DFT results

Q: What does r2SCAN+rVV10 with HSE06 band edges give for the RuAl(100) (Pm-3m)/InGaO3(11-20) (P63/mmc) interface (remark: this method failed a lab check: a barrier's change between two metals on one substrate)?
A: The n-type Schottky barrier height is 0.24 eV and the p-type Schottky barrier height is 3.06 eV.

Q: What does HSE give for interfacial Ga-site Be in the InAs/GaSb(001) heterostructure (1.33×10¹⁴ per cm²)?
A: The relative energy (Ga site in bulk-like GaSb vs. main interface site) is 0.04 eV, the energy on the Ga site in the fourth atomic layer of GaSb relative to the main interface site is 0.02 eV and the dopant energy on the Ga lattice site in the second GaSb atomic layer from the interface, relative to the primary interface site is 0.00 eV.

Task: estimate the r²SCAN result for a PtSi contact to GaAs(100).
Answer: interface energy 0.71 J m⁻²

Q: What does r2SCAN+rVV10 give for WSi2(101) (I4/mmm)/NbB2(10-11) (P6/mmm)?
A: The work of separation is 3.31 J m⁻², the minimum distance across the interface d_min is 2.06 Å and the contact potential difference Φ(WSi2) − Φ(NbB2) is 0.76 eV.

Q: What does r²SCAN give for crystalline NbTa/a-HfO2, interfacial oxygen 7 nm⁻² (remark: a learned potential made the glass; this method failed its lab check)?
A: The effective workfunction Φ_eff is 4.231 eV.

Q: What does HSE06 + spin-orbit coupling give for the ZnSe/Zn0.8125Mg0.1875S0.125Se0.875 heterojunction grown on GaAs(001)?
A: The conduction-band edge of Zn0.8125Mg0.1875S0.125Se0.875 above that of ZnSe is 0.033 eV, the valence-band edge of ZnSe above that of Zn0.8125Mg0.1875S0.125Se0.875 is 0.209 eV, the calculated band gap Eg of ZnSe is 2.318 eV and the calculated band gap Eg of Zn0.8125Mg0.1875S0.125Se0.875 is 2.561 eV.

Q: What does r2SCAN+rVV10 with HSE06 band edges give for ZnSnAs2(100) (I-42d) on a BaTe3(001) (P-421m) substrate?
A: The valence-band edge of ZnSnAs2 above that of BaTe3 is 0.56 eV and the conduction-band edge of ZnSnAs2 above that of BaTe3 is -0.18 eV.

Q: What does a dielectric-dependent hybrid + spin-orbit coupling give for the BaSnO3/KTaO3 heterojunction grown on NdScO3(001) (remark: this method failed a lab check: barrier for electrons)?
A: The conduction-band edge of KTaO3 above that of BaSnO3 is 0.453 eV.

Task: estimate the r2SCAN+rVV10 result for Ti3InN(100) (Pm-3m)/AgAlO2(10-10) (P63/mmc) (remark: this method failed a lab check: work of separation).
Answer: work of separation 2.22 J m⁻²

Task: estimate the r²SCAN result for Al substituting for Ge or Si at the Si0.75Ge0.25/Si(001) heterointerface (1.69×10¹⁴ per cm²) (remark: the alloy is an ordered stand-in).
Answer: dopant energy on the Ge lattice site in the second Si0.75Ge0.25 atomic layer from the interface, relative to the primary interface site 0.05 eV, dopant energy on the Si lattice site in the second Si0.75Ge0.25 atomic layer from the interface, relative to the primary interface site 0.00 eV and relative energy (Si site in bulk-like Si0.75Ge0.25 vs. main interface site) -0.04 eV

Task: estimate the r2SCAN+rVV10 result for Mo3Si(100) (Pm-3n)/ZrC(100) (Fm-3m).
Answer: work of separation 3.88 J m⁻², minimum distance across the interface d_min 2.02 Å and contact potential difference Φ(Mo3Si) − Φ(ZrC) -0.10 eV

Q: What does a dielectric-dependent hybrid + spin-orbit coupling give for β-Al0.5In0.25Ga1.25O3/β-Al0.75Ga1.25O3 on β-Ga2O3(−201)?
A: The conduction-band edge of β-Al0.75Ga1.25O3 above that of β-Al0.5In0.25Ga1.25O3 is 0.280 eV, the calculated band gap Eg of β-Al0.5In0.25Ga1.25O3 is 5.183 eV and the calculated band gap Eg of β-Al0.75Ga1.25O3 is 5.731 eV.